DFT results

| compound | symmetry | case | theory | remark | result |
|---|---|---|---|---|---|
| dipolar dissociation (DD) channel e⁻ + RuH2(CO)4 → H⁻ + [RuH(CO)4]⁺ + e⁻ (gas phase) | - | - | ωB97M-V//ωB97X-D3(BJ) | not checked against measurements | thermochemical reaction threshold ΔE(0 K) 9.13 eV |
| gas-phase reaction SnPh4 → SnPh3 + Ph | - | - | a collision-limit estimate on PBE0-D3(BJ) | not checked against measurements | log₁₀ of the upper-bound high-pressure-limit rate coefficient in s⁻¹ at 200 °C -15.5; log₁₀ of the upper-bound high-pressure-limit rate coefficient in s⁻¹ at 300 °C -9.2; log₁₀ of the upper-bound high-pressure-limit rate coefficient in s⁻¹ at 400 °C -4.9 |
| the reaction H2O* + F* → HF* + OH* on Mo(110) precovered with 10.7 F per nm² | - | 1.12 nm² cell | harmonic transition-state theory on RPBE//rev-vdW-DF2 | the layer rearranges into a higher form than its reference, and a lower one may exist; the layer has a lower arrangement that the search missed | log₁₀(k1/s⁻¹), forward step, per site with θ = 1 for each adsorbed reactant, T = 200 °C 9.2; log₁₀(k1/s⁻¹), forward step, per site with θ = 1 for each adsorbed reactant, T = 300 °C 10.1; log₁₀(k1/s⁻¹), forward step, per site with θ = 1 for each adsorbed reactant, T = 400 °C 10.8 |
| otherwise clean Si(001)-(2×1) surface | - | reaction BH* → B* + H* (decomposition of an adsorbed fragment; the group's H moves to a surface Si atom that is bonded to its site) bridging neighbouring atoms of two dimers in one row (Si and Si), 2.36 nm² supercell | r2SCAN+rVV10 | not checked against measurements; a state with two lone dangling bonds may have a lower, spin-polarized form; its electronic state is in doubt; the surface rearranged as it relaxed | ΔrE 0.45 eV |
| gaseous Ru(CO)(PF3) | - | name: carbonyl(trifluorophosphine)ruthenium | B2GP-PLYP-D3(BJ)//ωB97X-D3(BJ) | not checked against measurements | vertical electron detachment energy of the anion 2.67 eV |
| amorphous InGaZnO_x (In/Ga/Zn molar ratio 2/1/1) | - | O atom (bonded to 1 In, 1 Ga and 1 Zn at 1.83 to 2.08 Å) (the lower in coupling of 2 such), pristine, quenched model 5 | LAK on r2SCAN geometries | such values missed their lab check; a learned potential made the glass | ¹⁷O quadrupole coupling constant (C_Q) 4.94 MHz |
| ZnInGaO4 | R3m | point defect Li(Ga) | HSE06 | a charge may not be stable; the host's gap may be too narrow | (+/0) thermodynamic transition level above the valence band edge 0.63 eV; (+/0) thermodynamic transition level below the conduction band edge 2.43 eV; (0/-) thermodynamic transition level above the valence band edge 0.76 eV; (0/-) thermodynamic transition level below the conduction band edge 2.29 eV |
| wurtzite-type GaN with beryllium substituted on 25% and hafnium on 25% of the cation sites | - | stress-free, Ga24Be12Hf12N48 SQS supercell, one configuration, monodomain | r2SCAN+rVV10 | - | clamped-ion piezoelectric constant e33 -0.74 C/m2; e33 − e33^(0), with e33^(0) the clamped-ion term 2.51 C/m2; clamped-ion C33 416 GPa |
| GaN | - | point defect V(N), total magnetic moment 0 μB for q = +3 and 1 μB for q = +2 | DD-r2SCAN + one-dimensional multiphonon theory with HSE06 coupling | one charge is never the lowest (negative U); other routes probably dominate; the repulsion is overstated; depends on where the coupling is taken; such values missed their lab check badly, and real capture can be far faster | direct nonradiative multiphonon hole capture cross section at room temperature, initial charge state +2 2e-21 cm² |
| C15 NaAu2 | - | r²SCAN geometry | r2SCAN | - | ρ₀λ product (constant mean free path approximation) 15.3 ×10⁻¹⁶ Ω m² |
| gas-phase dissociative electron attachment e⁻ + SiMeBr3 → SiMeBr2 + Br⁻ | - | - | r2SCAN-D4//ωB97X-D3(BJ) | not checked against measurements | thermochemical reaction threshold ΔE(0 K) 0.53 eV |
| the gas-phase dissociation RuH2Cl2 → RuHCl2 + H | - | - | ωB97M-V//ωB97X-D3(BJ) | not checked against measurements | bond dissociation energy at 0 K 2.37 eV |